According to transition-state theory on r2SCAN+rVV10, the reaction O-H* + Hf(OtBu)4 → O-Hf(OtBu)3* + tBuOH (Hf(OtBu)4 = tetrakis(tert-butoxo)hafnium) on a-Al2O3 (7.2 OH/nm²) (supercell area 2.22 nm², p_gas = 10 Pa) (remark: this method missed its lab check on sticking probabilities; an approximate top, which may be no true saddle; includes a surface proton's move; one patch of a glass that a learned potential made; other bonds change too; the slab has a lower form) has a log10 of the site-normalized net reaction rate in s⁻¹ at 150 °C, with competing channels neglected of 4.1, a log10 of the site-normalized net reaction rate in s⁻¹ at 250 °C, with competing channels neglected of 4.0, a log10 of the site-normalized net reaction rate in s⁻¹ at 350 °C, with competing channels neglected of 4.0 and a log10 of the site-normalized net reaction rate in s⁻¹ at 450 °C, with competing channels neglected of 3.9. At the transition-state theory on HSE06-D3(BJ)//r2SCAN+rVV10 level, the reaction Cl* + SiMe3(NMe2) → NMe2* + SiMe3Cl (SiMe3(NMe2) = (dimethylamino)trimethylsilane) on chlorinated monoclinic HfO2(-111) surface with 2.3 terminal and 6.9 bridging Cl atoms per nm² (supercell area 1.31 nm², p_gas = 10 Pa) (remark: r2SCAN+rVV10 missed its lab check on sticking probabilities; includes the strain of a crowded layer) shows a log10 of the site-normalized net reaction rate in s⁻¹ at 150 °C, with competing channels neglected of -34.2, a log10 of the site-normalized net reaction rate in s⁻¹ at 250 °C, with competing channels neglected of -28.3, a log10 of the site-normalized net reaction rate in s⁻¹ at 350 °C, with competing channels neglected of -24.3 and a log10 of the site-normalized net reaction rate in s⁻¹ at 450 °C, with competing channels neglected of -21.4. At the transition-state theory on rev-vdW-DF2//r2SCAN+rVV10 level, the reaction iPrOH → OiPr* + H* (by O-H scission, opening one of the surface's Si-N bonds; iPrOH = isopropanol) on a-Si3N4 with 4.3 NH2/nm² and 4.3 NH/nm² (supercell area 1.16 nm², p_gas = 10 Pa) (remark: this method missed its lab check on sticking probabilities; its edge-sharing tetrahedra may be unusually reactive; one patch of a glass that a learned potential made; the product can fall back, so it assumes a further step that takes 1 s; the slab has a lower form) shows a log10 of the site-normalized net reaction rate in s⁻¹ at 150 °C, with competing channels neglected of -6.5, a log10 of the site-normalized net reaction rate in s⁻¹ at 250 °C, with competing channels neglected of -5.5, a log10 of the site-normalized net reaction rate in s⁻¹ at 350 °C, with competing channels neglected of -5.7 and a log10 of the site-normalized net reaction rate in s⁻¹ at 450 °C, with competing channels neglected of -6.7. At the transition-state theory on r2SCAN+rVV10 level, the reaction RuCp2 → C10H9Ru* + H* (by C-H scission, with the H going to the surface's N; RuCp2 = bis(cyclopentadienyl)ruthenium) at a full inhibitor layer of trimethoxy(propyl)silane (bound by Si(nPr)(OMe)3 → SiC5H13O2* + CH3O*; 1.7 per nm²), less one molecule per cell, on clean TiN(100) (supercell area 1.78 nm², p_gas = 10 Pa) (remark: not checked against measurements; the product can fall back, so it assumes a further step that takes 1 s; with estimated vibrations) shows a log10 of the site-normalized net reaction rate in s⁻¹ at 150 °C, with competing channels neglected of -10.0, a log10 of the site-normalized net reaction rate in s⁻¹ at 250 °C, with competing channels neglected of -10.4 and a log10 of the site-normalized net reaction rate in s⁻¹ at 350 °C, with competing channels neglected of -10.7. According to transition-state theory on ωB97M-V//r2SCAN+rVV10, the reaction O-H* + MoO2Cl2 → O-MoO2Cl* + HCl at a full inhibitor layer of acetic acid (bound by AcOH + OH* → C2H3O2* + H2O; 0.7 per nm²) on methylated amorphous SiO2 (a model of SiOCH), with 2.8 Si-CH3 and 1.4 OH per nm² (1.45 nm² cell, gas at 10 Pa) (remark: not checked against measurements; one patch of a glass that a learned potential made; the slab may have a lower form; with estimated vibrations) has a log10 of the site-normalized net reaction rate in s⁻¹ at 250 °C, with competing channels neglected of -6.7, a log10 of the site-normalized net reaction rate in s⁻¹ at 400 °C, with competing channels neglected of -5.2 and a log10 of the site-normalized net reaction rate in s⁻¹ at 550 °C, with competing channels neglected of -4.2. At the transition-state theory on optB88-vdW//r2SCAN+rVV10 level, the reaction Ru(tmm)(CO)3 → Ru(tmm)(CO)2* + CO* (Ru(tmm)(CO)3 = tricarbonyl(trimethylenemethane)ruthenium) at a full inhibitor layer of ethanethiol (bound by EtSH → C2H5S* + ½ H2; 6.1 per nm²), less one molecule per cell, on bare Cu(111) slab (supercell area 1.48 nm², p_gas = 10 Pa) (remark: not checked against measurements; a surface atom is drawn up, over an unknown barrier; from a constrained structure, not a true saddle; the product can fall back, so it assumes a further step that takes 1 s; with estimated vibrations) shows a log10 of the site-normalized net reaction rate in s⁻¹ at 150 °C, with competing channels neglected of -21.5, a log10 of the site-normalized net reaction rate in s⁻¹ at 250 °C, with competing channels neglected of -19.9 and a log10 of the site-normalized net reaction rate in s⁻¹ at 350 °C, with competing channels neglected of -18.8. According to transition-state theory on rev-vdW-DF2//r2SCAN+rVV10, the reaction Hf(NMe2)4 → Hf(NMe2)3* + NMe2* (Hf(NMe2)4 = tetrakis(dimethylamido)hafnium) at a full inhibitor layer of acetic acid (bound by AcOH → C2H3O2* + ½ H2; 7.6 per nm²) on bare Ru(0001) (1.57 nm² cell, gas at 10 Pa) (remark: not checked against measurements; from a constrained structure, not a true saddle; the final products' energy is unknown; the inhibitors move aside, over an unknown barrier; with estimated vibrations) has a log10 of the site-normalized net reaction rate in s⁻¹ at 150 °C, with competing channels neglected of -65.4, a log10 of the site-normalized net reaction rate in s⁻¹ at 250 °C, with competing channels neglected of -54.2 and a log10 of the site-normalized net reaction rate in s⁻¹ at 350 °C, with competing channels neglected of -46.5. According to transition-state theory on optB88-vdW//r2SCAN+rVV10, the reaction WCl5 → WCl5* (between the inhibitors) at a full inhibitor layer of butanethiol (bound by BuSH → C4H9* + S* + ½ H2; 2.7 per nm²) on bare W(110) slab (supercell area 1.48 nm², p_gas = 10 Pa) (remark: not checked against measurements; from a constrained structure, not a true saddle; the adsorbed precursor is ionized, so this holds only at about one per cell; the inhibitors move aside, over an unknown barrier; the product can fall back, so it assumes a further step that takes 1 s; the top may be a constrained point on the way into the layer; with estimated vibrations) has a log10 of the site-normalized net reaction rate in s⁻¹ at 250 °C, with competing channels neglected of 4.1, a log10 of the site-normalized net reaction rate in s⁻¹ at 400 °C, with competing channels neglected of 2.2 and a log10 of the site-normalized net reaction rate in s⁻¹ at 550 °C, with competing channels neglected of -0.7. According to transition-state theory on ωB97M-V//r2SCAN+rVV10, the reaction O-[C3H9Si]* + MoO2Cl2 → O-MoOCl2(O[C3H9Si])* at a full inhibitor layer of (dimethylamino)trimethylsilane (bound by SiMe3(NMe2) + H* → SiC3H9* + C2H7N; 3.4 per nm²), less one molecule per cell, on a-TiO2 (4.1 OH/nm²) (supercell area 1.46 nm², p_gas = 10 Pa) (remark: not checked against measurements; one patch of a glass that a learned potential made; the product can fall back, so it assumes a further step that takes 1 s; with estimated vibrations) has a log10 of the site-normalized net reaction rate in s⁻¹ at 250 °C, with competing channels neglected of -10.7, a log10 of the site-normalized net reaction rate in s⁻¹ at 400 °C, with competing channels neglected of -8.8 and a log10 of the site-normalized net reaction rate in s⁻¹ at 550 °C, with competing channels neglected of -9.5. At the transition-state theory on rev-vdW-DF2//r2SCAN+rVV10 level, the reaction MoO2Cl2 → MoO2Cl2* (between the inhibitors) at a full inhibitor layer of ethanol (bound by EtOH → C2H5O* + ½ H2; 5.9 per nm²) on bare Mo(110) slab (supercell area 1.54 nm², p_gas = 10 Pa) (remark: not checked against measurements; from a constrained structure, not a true saddle; the adsorbed precursor is ionized, so this holds only at about one per cell; the inhibitors move aside, over an unknown barrier; the top may be a constrained point on the way into the layer; with estimated vibrations) shows a log10 of the site-normalized net reaction rate in s⁻¹ at 250 °C, with competing channels neglected of 3.9, a log10 of the site-normalized net reaction rate in s⁻¹ at 400 °C, with competing channels neglected of 3.2 and a log10 of the site-normalized net reaction rate in s⁻¹ at 550 °C, with competing channels neglected of 1.7. According to transition-state theory on HSE06-D3(BJ)//r2SCAN+rVV10, the reaction [C4H8O]H* + Hf(NMe2)4 → [C4H8O]Hf(NMe2)3* + HNMe2 (Hf(NMe2)4 = tetrakis(dimethylamido)hafnium) at a full inhibitor layer of butanal (bound by butanal + H* → C4H9O*; 3.0 per nm²) on hydroxylated m-ZrO2(-111) with 4.5 × 10¹⁴ bridging OH/cm² (supercell area 1.33 nm², p_gas = 10 Pa) (remark: not checked against measurements; from a constrained structure, not a true saddle; the top may be a constrained point on the way into the layer; with estimated vibrations) has a log10 of the site-normalized net reaction rate in s⁻¹ at 150 °C, with competing channels neglected of -7.7, a log10 of the site-normalized net reaction rate in s⁻¹ at 250 °C, with competing channels neglected of -7.6 and a log10 of the site-normalized net reaction rate in s⁻¹ at 350 °C, with competing channels neglected of -7.6. At the transition-state theory on r2SCAN+rVV10 level, the reaction O-H* + MoO2(acac)2 → O-MoO2(acac)* + Hacac (MoO2(acac)2 = bis(acetylacetonato)dioxomolybdenum) on a-Ta2O5 (4.7 OH/nm²) (supercell area 1.27 nm², p_gas = 10 Pa) (remark: this method missed its lab check on sticking probabilities; a higher saddle may lie on the way; a lower path may exist; one patch of a glass that a learned potential made; the slab has a lower form) shows a log10 of the site-normalized net reaction rate in s⁻¹ at 150 °C, with competing channels neglected of 4.2, a log10 of the site-normalized net reaction rate in s⁻¹ at 250 °C, with competing channels neglected of 4.1, a log10 of the site-normalized net reaction rate in s⁻¹ at 350 °C, with competing channels neglected of 4.1 and a log10 of the site-normalized net reaction rate in s⁻¹ at 450 °C, with competing channels neglected of 4.0. At the transition-state theory on rev-vdW-DF2//r2SCAN+rVV10 level, the reaction [C5H7O2]* + MoO2Cl2 → Cl* + [C5H7O2]MoO2Cl* at a full inhibitor layer of acetylacetone (enol) (bound by Hacac → C5H7O2* + ½ H2; 2.7 per nm²) on bare Co(0001) slab (supercell area 1.47 nm², p_gas = 10 Pa) (remark: not checked against measurements; a structure isn't fully relaxed; from a constrained structure, not a true saddle; the adsorbed precursor is ionized, so this holds only at about one per cell; the product can fall back, so it assumes a further step that takes 1 s; with estimated vibrations) shows a log10 of the site-normalized net reaction rate in s⁻¹ at 250 °C, with competing channels neglected of -11.4, a log10 of the site-normalized net reaction rate in s⁻¹ at 400 °C, with competing channels neglected of -11.9 and a log10 of the site-normalized net reaction rate in s⁻¹ at 550 °C, with competing channels neglected of -12.1. According to transition-state theory on optB88-vdW//r2SCAN+rVV10, the reaction O-[C3H9Si]* + Hf(NMe2)4 → O-Hf(NMe2)3* + [C3H9Si]NMe2 (Hf(NMe2)4 = tetrakis(dimethylamido)hafnium) at a full inhibitor layer of (dimethylamino)trimethylsilane (bound by SiMe3(NMe2) + H* → SiC3H9* + C2H7N; 3.4 per nm²) on amorphous InGaZnO4 with 6.9 OH per nm² (1.16 nm² cell, gas at 10 Pa) (remark: not checked against measurements; from a constrained structure, not a true saddle; one patch of a glass that a learned potential made; the slab has a lower form; with estimated vibrations) has a log10 of the site-normalized net reaction rate in s⁻¹ at 150 °C, with competing channels neglected of -28.9, a log10 of the site-normalized net reaction rate in s⁻¹ at 250 °C, with competing channels neglected of -24.5 and a log10 of the site-normalized net reaction rate in s⁻¹ at 350 °C, with competing channels neglected of -21.5.